First-principles data

GaAl4N5 (space group I-4) by DFT-PBEsol => Debye characteristic temperature from elastic data 823.0 K
Ta2Pt2AlIn (space group P-4m2) by PET-OMat-S (machine-learned potential) => Debye characteristic temperature from elastic data 286.4 K
BeNaAgSiSe4 (space group I-4) by DFT-PBEsol => Debye characteristic temperature from elastic data 194.1 K
orthorhombic ZnCd<sub>2</sub>Te<sub>3</sub> (space group Cmc2<sub>1</sub>) by PET-MAD-S 1.6 (machine-learned potential) => Debye characteristic temperature from elastic data 171.5 K